At the r2SCAN level, CaAuO2 (C2/m) shows a hole eff. mass (directional harmonic avg.) of 0.618 m0.
At the r2SCAN level, CuAl3As2Se2 (P-4m2) shows a hole eff. mass (directional harmonic avg.) of 0.499 m0.
According to LDA, AgY2AsTe2 (I-4m2) has a hole eff. mass (directional harmonic avg.) of 0.606 m0.
At the AK13 level, RbKZnO2 (I4mm) (remark: doubtful) shows a hole eff. mass (directional harmonic avg.) of 3.221 m0.
At the optB88-vdW level, GeBi2Te4 (R3m) shows a hole eff. mass (directional harmonic avg.) of 0.361 m0.
According to r2SCAN, TlCl2Br (Cm) (remark: doubtful) has a hole eff. mass (directional harmonic avg.) of 2.599 m0.
At the TASK level, Na2LaO6I (R-3) shows a hole eff. mass (directional harmonic avg.) of 2.147 m0.
At the TM level, MgZn4Se4Te (Imm2) shows a hole eff. mass (directional harmonic avg.) of 0.663 m0.